DFT (r2SCAN) predicts that the (111) surface of Sr3N2 [Ia-3] has an ionization potential of 2.02 eV.
DFT (r2SCAN) gives a (100)-oriented Zn2Ge3O8 surface [P4_332] an ionization potential of 6.84 eV.
DFT (r2SCAN) gives the (100) surface of La2ZnO4 [Cmce] an ionization potential of 4.85 eV.
r2SCAN+rVV10 gives a (001)-oriented Ca2Cu3O5 surface [Cmmm] an ionization potential of 2.17 eV.
r2SCAN+rVV10 gives a (001)-oriented HgTeSe2 surface [P2_1/c] an ionization potential of 5.05 eV.
r2SCAN+rVV10 predicts that the (01-12) surface of Al2(CN2)3 [R-3c] has an ionization potential of 6.83 eV.
r2SCAN+rVV10 gives the (100) surface of Tl2PdBr4 [P4/mmm] an ionization potential of 5.17 eV.
r2SCAN+rVV10 gives a (010)-oriented ZnC4H2O4·2H2O surface [Cc] an ionization potential of 6.30 eV.
DFT (r2SCAN) predicts that the (11-20) surface of In3VO6 [R-3] has an ionization potential of 4.39 eV.
r2SCAN+rVV10 gives a (100)-oriented Sb2Se2S surface [Pnma] an ionization potential of 5.44 eV.
DFT (r2SCAN) gives a (0001)-oriented Sr3Ta6Si4O26 surface [P-62m] an ionization potential of 5.47 eV.
r2SCAN+rVV10 predicts that the (10-10) surface of wurtzite GaP [P63mc] has an ionization potential of 5.42 eV. In the lab, GaP (F-43m) shows an ionisation energy of 5.86 eV.
DFT (r2SCAN) predicts that a (010)-oriented BaO3 surface [Aea2] has an ionization potential of 4.64 eV.
DFT (r2SCAN) gives a (101)-oriented Tl2TiO3 surface [Pnma] an ionization potential of 4.75 eV.
DFT (r2SCAN) predicts that a (100)-oriented Ba2Mg3F10 surface [C2/m] has an ionization potential of 8.06 eV.
r2SCAN+U predicts that a (10-11)-oriented BaMg2V2O8 surface [P-3] has an ionization potential of 6.90 eV.
DFT (r2SCAN) predicts that a (11-20)-oriented Al3BC surface [P6_3cm] has an ionization potential of 3.83 eV.
DFT (r2SCAN) predicts that the (10-10) surface of Y3CuSiS7 [P63] has an ionization potential of 5.83 eV.
DFT (r2SCAN) predicts that a (001)-oriented MgZrN2 surface [I4_1/amd] has an ionization potential of 4.06 eV.
DFT (r2SCAN) gives a (010)-oriented NaBiO2 surface [C2/c] an ionization potential of 4.42 eV.
r2SCAN+rVV10 gives a (102)-oriented NdCuS2 surface [P2_1/c] (remark: 4f levels left out) an ionization potential of 4.67 eV.
r2SCAN+rVV10 predicts that a (102)-oriented BaLa2ZnS5 surface [I4/mcm] has an ionization potential of 5.13 eV.
r2SCAN+rVV10 gives a (100)-oriented Ba3InAs3 surface [Pnma] an ionization potential of 2.84 eV.
r2SCAN+rVV10 predicts that a (20-1)-oriented In2Se5 surface [C2] has an ionization potential of 5.51 eV.
DFT (r2SCAN) predicts that a (211)-oriented CsMgF3 surface [Pm-3m] has an ionization potential of 7.57 eV.
DFT (r2SCAN) gives a (110)-oriented ordered Sn0.5Ge0.5O2 surface [P-42_1m] an ionization potential of 7.81 eV.
r2SCAN+rVV10 predicts that a (001)-oriented C4P2F12 surface [P-1] has an ionization potential of 7.29 eV.
r2SCAN+rVV10 gives a (010)-oriented RbBiCdTe3 surface [Cmcm] an ionization potential of 3.42 eV.
r2SCAN+rVV10 predicts that a (001)-oriented Ag3SbSe4 surface [I-42m] has an ionization potential of 5.42 eV.
r2SCAN+rVV10 gives a (100)-oriented Ag2GeSe2S surface [Cmc2_1] an ionization potential of 5.66 eV.
DFT (r2SCAN) predicts that the (0001) surface of K3ScV2O8 [P-3m1] has an ionization potential of 6.32 eV.
r2SCAN+rVV10 gives the (100) surface of pyrite-type ZnSe2 [Pa-3] an ionization potential of 5.18 eV.